First-principles data

According to r2SCAN meta-GGA, LaAg3Ga2 (C2/m) has a resistivity × MFP, worst axis of 22.8 ×10⁻¹⁶ Ω m². According to r2SCAN meta-GGA, Ca8PdPt2 (Cm) has a resistivity × MFP, worst axis of 46.3 ×10⁻¹⁶ Ω m².